Calculated properties

We ran r2SCAN on r2SCAN+rVV10 geometries on a free-standing (100) film of 6 cation layers cut from monoclinic (P21/c) ZrO2 (with 4 H2O taken up on each face per 28 Å² cell) (remark: the same calculation in r2SCAN+rVV10 missed its lab check) and found that its surface formation energy (mean of both faces, relative to the crystal and free H2O at 0 K) is -0.86 J/m^2 and its adsorption energy per H2O relative to the bare film (negative if favorable) is -1.118 eV.
We ran HSE06 on near-interfacial H_i defect in an a-ZrO2/a-Al2O3 stack (host a-ZrO2, depth from interface 1: 3.3 Å, bonded neighbors: 1 O at q = +1, 2 Zr at q = -1) (remark: one site in one model; shallow levels aren't counted) and found that its q(E_F = E_VBM), a-ZrO2 is 1 e and its q(E_F = E_CBM), a-ZrO2 is -1 e.
When an N atom (in C3H9HfNO; bonded to 2 C and Hf) of the adsorbed product of the step (O)2Hf(NEtMe)2* + H2O → (O)2Hf(NEtMe)(OH)* + HNEtMe (earlier: Hf(NEtMe)4 binds at O-H and loses NEtMe as HNEtMe, then the grafted group loses NEtMe as HNEtMe to another O-H) on am-SiO2 with a surface OH concentration of 4.1 per nm² (adsorbed at a surface density of 0.69 × 10¹⁴ per cm²) is calculated with HSE06 ΔSCF on r2SCAN+rVV10 geometries (remark: not checked against measurements; one small patch, and a learned potential made the glass; the surface is metastable, as it has a lower form; the product may have lower forms), the N 1s binding energy shift vs. N bound to 2 C and Hf in gaseous TEMAH is 0.58 eV.
When the gas-phase dissociative electron attachment e⁻ + InCl(OtBu) → In(OtBu)⁻ + Cl is calculated with ωB97M-V//ωB97X-D3(BJ) (remark: not checked against measurements), the 0 K thermochemical threshold energy is 1.93 eV.
When a Ga atom (bonded to 4 O at 1.80 to 1.88 Å) in amorphous In-Ga-Zn oxide (In:Ga:Zn = 1:1:2) (defect-free, quenched sample 4) is calculated with r2SCAN with semicore states (remark: such values missed their lab check; a learned potential made the glass), the NQCC C_Q for Ga-71 is -14.3 MHz.
We ran HSE06 on a zinc–oxygen divacancy (VZn–VO) in wurtzite zinc oxide [P6_3mc] (charge +2, spin 1, about Cs symmetry, nucleus: O with 3 Zn at 1.90 to 1.91 Å, 3.38 Å from the atom with the most spin) and found that its isotropic hyperfine parameter a for ¹⁷O is -6.79 MHz, its oxygen-17 anisotropic hyperfine constant b, defined by A∥ = a + 2b is -4.98 MHz, its eQV_zz/h at the ¹⁷O nucleus is 1.92 MHz, its asymmetry of the EFG tensor is 0.06, its ∫(ρ↑ − ρ↓) dV over the atom's Voronoi cell is 0.067 electrons and its net s-electron spin within the atom's projector augmented-wave sphere is 0.002 electrons.
When the reaction C2H2* → 2 CH* on Ir(111) precovered with 7.8 CH per nm² (slab area 1.03 × 10⁻¹⁴ cm² per cell) is calculated with rev-vdW-DF2 (remark: this method missed its lab check on clean surfaces' barriers; the barrier may be too high, as the path starts above the reactants' lowest state; the clean surface's value is doubtful), the transition-state energy relative to that on the clean surface, both referenced to the gas phase is 1.34 eV.
We ran optB88-vdW//r2SCAN+rVV10 on H2O adsorbed on a full inhibitor layer of HCOOH (bound by HCOOH → CHO2* + ½ H2; 6.7 per nm²) on bare Cu(111) (1.48 nm² cell) (remark: r2SCAN+rVV10 missed its lab check on layers' densities and losses; includes a rearrangement of the surface) and found that its molecular E_ads, negative for exothermic adsorption is -0.63 eV.
When a Ga atom (bonded to 5 O; 3.51 Å from the defect) at an O vacancy holding one H (charge -1; as H on metal; the missing O was bonded to 1 In and 3 Ga; nearest metals Ga at 1.5 Å, Ga at 2.1 Å, Ga at 2.1 Å, In at 2.3 Å and In at 3.5 Å) in amorphous In-Ga oxide (In:Ga = 1:5) is calculated with r2SCAN (remark: not checked against measurements; a learned potential made the glass; metals trap two of the electrons, and in HSE06 such forms are almost never as stable as charge +1; without the cell's charged background, about 0.2 eV higher per unit of positive charge; with the core hole its sign may differ), the initial-state chemical shift of the Ga 1s binding energy from its mean in the defect-free film is 0.01 eV and the initial-state chemical shift of the Ga 1s XPS binding energy from the same atom's defect-free value is -0.12 eV.
When the gas-phase dissociative ionization e⁻ + ZrCl(NH2)3 → ZrCl(NH2)2⁺ + NH2 + 2 e⁻ is calculated with CCSD(T)//ωB97X-D3(BJ) (remark: not checked against measurements), the 0 K thermochemical threshold energy is 10.75 eV.
We ran r2SCAN-D4//PBE0-D3(BJ) on the gas-phase reaction Ti(N(CH3)2)2Cl2 → Ti(CH3NCH2)Cl2 + HN(CH3)2 (remark: the same calculation in ωB97M-V missed its lab check on main-group barriers; the saddle lies below the separated products) and found that its enthalpy barrier at 298 K for one step is 152.7 kJ mol⁻¹.
When RuCpEt(CO)2 adsorbed on bare Ru(0001) (molecularly adsorbed at 0.99 per nm²) is calculated with r2SCAN+rVV10 (remark: at best metastable, as a reacted form is lower in r2SCAN+rVV10), the shortest C(adsorbate)-Ru(surface) bond length is 2.04 Å, the shortest O(adsorbate)-Ru(surface) bond length is 2.13 Å, the largest Ru-C bond length change upon adsorption is 0.146 Å, the largest C-O bond length change upon adsorption is 0.102 Å and the largest change in C-C bond length on adsorption is 0.021 Å.
We ran PBEsol on P42/nmc-phase HfO2 (tetragonal) (coherent with the (011) plane of the polar phase at +2% biaxial strain, in its own most stable orientation) (remark: not checked against measurements; the tetragonal cell is distorted, and is tetragonal only on average) and found that its one third of the trace of the optical dielectric tensor is 5.08.
When cleavage of the SnCl2(OH)–OH bond in gas-phase SnCl2(OH)2 is calculated with CCSD(T)//ωB97X-D3(BJ) (remark: not checked against measurements), the 0 K bond dissociation energy is 3.78 eV.
We ran transition-state theory on rev-vdW-DF2//r2SCAN+rVV10 on bis(tert-butylimido)bis(dimethylamido)molybdenum adsorbed on a full inhibitor layer of bis(dimethylamino)dimethylsilane (bound by SiMe2(NMe2)2 → SiC4H12N* + C2H6N*; 1.1 per nm²) on clean (100)-oriented TiN surface (1.78 nm² of surface per supercell) (remark: not checked against measurements; with estimated vibrations) and found that its decadic logarithm of the molecular desorption rate constant in s⁻¹ at 150 °C is 12.6.
We ran r2SCAN on interstitial O in amorphous In-Ga-Zn-O with an In:Ga:Zn atomic ratio of 5:1:6 (at a site where it rests at charge 0 as a peroxide ion, with O bonded to In at 2.24 Å, In at 2.31 Å, Zn at 2.42 Å, and O bonded to In at 2.20 Å, In at 2.31 Å, In at 2.35 Å) (remark: a learned potential made the glass; not checked against measurements, and a related check on crystals missed; the RPA puts such levels lower in energy; one site in one model) and found that its (0/2-) charge transition level below the CBM is 0.53 eV.